## interstitial H in amorphous Ga-Zn oxide (Ga:Zn = 1:1), 162-atom sample no. 8
HSE06 + transition-state theory with r2SCAN prefactors results
remark: a learned potential made the glass; the activation energy is too high, to judge by measurements
log10 of the defect's diffusivity in cm²/s (charge +1, at 100 °C): -16.1
log10 of the defect's diffusivity in cm²/s (charge +1, at 200 °C): -13.0
log10 of the defect's diffusivity in cm²/s (charge +1, at 300 °C): -11.0
log10 of the defect's diffusivity in cm²/s (charge +1, at 400 °C): -9.7

## gaseous CO2
PBE0-D3(BJ) results
C-O distance: 1.16 Å

## As dangling bond (backed by one As, one Ga and one In) with O in place of the As near the interface of Al2O3 on As-terminated In0.5Ga0.5As(001), 0.9 Å below the upper Al2O3/As-terminated In0.5Ga0.5As(001) interface (interface 1), in the In0.5Ga0.5As
HSE06 results
remark: one site in one model; one charge is only metastable; the defect moves or rebonds away from this site; its depth differs with its charge; this method missed its lab check
transition level above valence band of In0.5Ga0.5As (+2/+1): -1.20 eV

## EI fragmentation ZrCl(NH2) + e⁻ → [NH2]⁺ + ZrCl + 2e⁻ (gas phase)
B2GP-PLYP-D3(BJ)//ωB97X-D3(BJ) results
remark: not checked against measurements; a ground state's spin is unsure
thermochemical threshold energy at 0 K: 15.62 eV

## non-crystalline InGaZnO4 formed by cooling at 3 kelvin per picosecond, Zn atom (bonded to 4 O; 2.78 Å from the defect) at an O vacancy holding one H (charge -1; as H on metal; the missing O was bonded to 1 Ga and 3 Zn; nearest metals Zn at 2.0 Å, Ga at 2.0 Å, In at 2.1 Å, Zn at 2.8 Å and Ga at 2.9 Å)
HSE06 on r2SCAN geometries results
remark: such values missed their lab check; a learned potential made the glass; metals trap two of the electrons, and in HSE06 such forms are almost never as stable as charge +1
quadrupole coupling C_Q of ⁶⁷Zn: -30.4 MHz

## silicon (Si), (Al_Si + Pt_Si) complex, charge 0, spin 1/2, about C1 symmetry, nucleus: Pt with 3 Si at 2.34 to 2.35 Å and 1 Al at 2.44 Å, part of the defect, 2.35 Å from the atom with the most spin
HSE06 results
net spin on the atom (in its Voronoi cell): 0.191 electrons
net s spin on the atom (in its PAW sphere): -0.002 electrons
net p spin on the atom (in its PAW sphere): 0.027 electrons
net d spin on the atom (in its PAW sphere): 0.048 electrons

## orthorhombic YRh3Si2 (Imma, orthorhombic), relaxed using the r2SCAN functional, c the shortest axis and b the longest
PBEsol + Boltzmann transport with a constant relaxation time results
remark: the same calculation in r2SCAN missed its lab check on Hall coefficients for a constant mean free path; a component's sign depends on the scattering that is assumed; so anisotropic that a polycrystal's value can lie far from the mean
ordinary weak-field Hall coefficient at 295 K (negative if electron-like) (field along a): 11.1 ×10⁻¹⁰ m³/C
ordinary weak-field Hall coefficient at 295 K (negative if electron-like) (field along b): 23.9 ×10⁻¹⁰ m³/C
ordinary weak-field Hall coefficient at 295 K (negative if electron-like) (field along c): 29.8 ×10⁻¹⁰ m³/C
ordinary weak-field Hall coefficient at 295 K (negative if electron-like) (averaged over directions): 21.6 ×10⁻¹⁰ m³/C

## reaction Ti(CH3)2Cp2(g) + 3 [Al(CH3)2Cl]2(g) + 13/2 H2(g) → Al3Ti(s) + 3 Al(CH3)Cl2(g) + 2 CpH(g) + 11 CH4(g)
RPBE//rev-vdW-DF2 results
remark: this method missed its lab check, putting depositions too far uphill
electronic reaction energy: -4.85 eV
reaction free energy with each gas at 1 bar (200 °C): -7.59 eV
reaction free energy with each gas at 1 bar (300 °C): -8.31 eV
reaction free energy with each gas at 1 bar (400 °C): -8.98 eV

## amorphous InGaZnO_x (In/Ga/Zn molar ratio 5/1/6), Zn atom (bonded to 4 O; to 5 O without the defect; 3.80 Å from the defect) at an O vacancy holding one H (charge +1; as H on metal; the missing O was bonded to 1 In, 1 Ga and 1 Zn; nearest metals Zn at 1.8 Å, Ga at 2.0 Å, In at 2.7 Å, Zn at 3.3 Å and Zn at 3.4 Å)
r2SCAN results
remark: such values missed their lab check; a learned potential made the glass
quadrupole coupling C_Q of ⁶⁷Zn: 17.5 MHz
field-gradient asymmetry η: 0.75

## the aqueous cleavage of the Mo-O bond of MoO2(OH)-OMoO2OH (a cluster model of MoO3) by F⁻, 3 further explicit waters, etchant at 1 mol/L, a path on which the metal first binds the new group
LC-ωPBE-D3(BJ)/SMD//B3LYP-D4 results
remark: this method missed its lab check; includes the metal's uptake of water; the metal may hold too few waters; forms with a further bridge, which can be much lower, were left out
Gibbs energy of the reactant complex relative to the separated reactants (25 °C): -19.9 kJ/mol
Gibbs energy of the first transition state relative to the separated reactants (Mo-F forms and H transfer, 25 °C): -2.5 kJ/mol
Gibbs energy of the intermediate relative to the separated reactants (with the bond whole and a new group other than water on the metal, 25 °C): -26.7 kJ/mol
Gibbs energy of the product complex relative to the separated reactants (25 °C): -10.2 kJ/mol

## gaseous CoBr(CO), name: bromo(carbonyl)cobalt
ωB97X-D3(BJ) results
zero-point energy: 0.235 eV
lowest harmonic wavenumber: 52 cm-1
highest harmonic wavenumber: 2200 cm-1

## reaction Ru(C2H5)Cp(CO)2* → Ru(C2H4)Cp(CO)2* + H* on Ru(0001) precovered with 7.5 H per nm², lateral cell area: 1.59 nm²
rev-vdW-DF2 results
remark: this method missed its lab check on clean surfaces' barriers
activation barrier from the adsorbed reactant: 0.71 eV
energy of the transition state relative to the gas-phase reactant: -1.89 eV
energy of the transition state less that on the clean surface, both relative to the gas: 0.22 eV

## gaseous MgCp(SiMe3)
PBE0-D3(BJ) results
Mg-C distance (centre to ligand): 2.331 Å
Mg-Si distance (centre to ligand): 2.581 Å
intrinsic atomic orbital charge on the central Mg: 1.35 e
Bader charge on the central Mg: 1.50 e

## hexagonal pentatitanium trisilicide (Ti5Si3) (P6_3/mcm, hexagonal), stoichiometric composition
RPBE + transition-state theory with r2SCAN vibrations results
remark: the same calculation in r2SCAN missed its lab check on diffusion in compounds; a lower path may exist
Arrhenius activation energy at 300 °C of the net-transport (not tracer) diffusivity of Si (along c): 3.84 eV
log10 of the net-transport (not tracer) diffusivity of Si in cm²/s at 100 °C (along c): -51.2
log10 of the net-transport (not tracer) diffusivity of Si in cm²/s at 300 °C (along c): -33.2
log10 of the net-transport (not tracer) diffusivity of Si in cm²/s at 400 °C (along c): -28.2

## two-atom system of uncharged Ti and V in free space, lowest-lying electronic state obtained
scalar-relativistic r2SCAN results
highest occupied orbital energy (1.1 Å apart): -2.89 eV
highest occupied orbital energy (1.2 Å apart): -2.28 eV
highest occupied orbital energy (1.3 Å apart): -1.92 eV
highest occupied orbital energy (1.4 Å apart): -3.01 eV
highest occupied orbital energy (1.5 Å apart): -3.31 eV
highest occupied orbital energy (1.6 Å apart): -3.54 eV

## silver film strained to the in-plane lattice constant of bare TiC(100)
r2SCAN+rVV10 results
remark: this method missed its lab check on wetting
energy per atom to add monolayer 1 from the unstrained bulk metal (negative if it wets): 0.57 eV
energy per atom to add monolayer 2 from the unstrained bulk metal: -0.41 eV
energy per atom to add monolayer 3 from the unstrained bulk metal: 0.10 eV
change in surface energy from the first monolayer, against the bulk metal: 0.98 J/m²
binding energy per atom of the first monolayer against free atoms (positive if bound): 2.60 eV